First-principles data

1. monoclinic Pt₄AlSi [P2₁/m]: r2SCAN density 15.89 g/cc, energy relative to competing phases 101 meV atom⁻¹, atomization energy per atom 5.92 eV/atom, DOS at the Fermi level 0.18 per eV per atom
2. trigonal LuHfSbO₆ [P321]: r²SCANh average volume per atom 13 Å³/atom
3. tetragonal KMgAlP₂ [I4̄m2], element: K: PBEsol, harmonic one-dimensional root mean square displacement of potassium atoms at 298 K (PBEsol) 0.180 Å
4. monoclinic LiEu₂Si₃ [C2/m]: r2SCAN ΔH_f -0.6 eV/atom
5. tetragonal Tl₂PdCl₄ [P4/mmm], gap: HSE06, wavelength: 1550, thickness: 500: HSE06, changed by as much as spin-orbit coupling changes PBE's theoretical band-gap energy (incl. SOC) 1.85 eV
6. cubic Cs₂LiRhI₆ [Fm3̄m]: r2SCAN ΔH_f -1.1 eV/atom
7. monoclinic CsInBr₃ [P2₁/c]: r²SCAN+rVV10 density 4.39 g/cc, energy relative to competing phases 21 meV atom⁻¹, atomization energy per atom 2.99 eV/atom
8. BaLuAuSe3 [Cmcm]: rev-vdW-DF2 ΔH_f -1.5 eV/atom
9. hexagonal TlMo₃S₃ [P6₃/m]: HSE06 theoretical direct band gap 0.59 eV, density 6.45 g/cc, energy relative to competing phases -39 meV atom⁻¹
10. monoclinic V₂ReBr₈ [P2]: r²SCAN+U density 4.96 g/cc
11. monoclinic Co₃BeP₂ [P2₁], no spin: r2SCAN average volume per atom 10 Å³/atom
12. orthorhombic ThIrIn [Pnma]: r2SCAN net magnetization 0.0 μB/atom